Computed values

Hf3Ta2Ge3 (space group P63/mcm, no. 193) (pair: Hf Ta) was studied in PET-MAD, in a cluster expansion on structures that the potential relaxed and DFT didn't, where its disordering temperature from a cluster expansion fitted to a machine-learning potential equals 2810 K, its antisite fraction at 1000 K from an MLIP-based cluster expansion equals 1.9 % and its energy of ordering from the cluster expansion of a machine-learned force field equals 101 meV atom⁻¹.